compound & system & method & heat of formation [eV atom⁻¹] \\
\hline
elpasolite K$_{2}$NaCoF$_{6}$ & ISPIN = 1 & r2SCAN+U & -2.77 \\